Simulation summary

1. Cu(111) (clean surface), (2,4-dimethylpentadienyl)(ethylcyclopentadienyl)ruthenium adsorbed, 0.88 nm² slab cell, gas phase at 10 Pa: transition-state theory on r2SCAN+rVV10 (remark: crowded by its periodic images) log10 of the equilibrium fractional coverage by the intact molecule, ignoring reactions (250 °C) -2.6
2. methylated amorphous SiO2 as a model for SiOCH, with 2.8 Si–CH3 nm⁻² and 1.4 OH nm⁻², triethylaluminium adsorbed on a full inhibitor layer of (dimethylamino)trimethylsilane (bound by SiMe3(NMe2) + H* → SiC3H9* + C2H7N; 0.7 per nm²), 1.45 nm² slab cell, gas phase at 10 Pa: transition-state theory on HSE06-D3(BJ)//r2SCAN+rVV10 (remark: not checked against measurements; one patch of a glass that a learned potential made; the slab may have a lower form; with estimated vibrations) log10 of the equilibrium fractional coverage by the intact molecule, ignoring reactions (250 °C) -7.7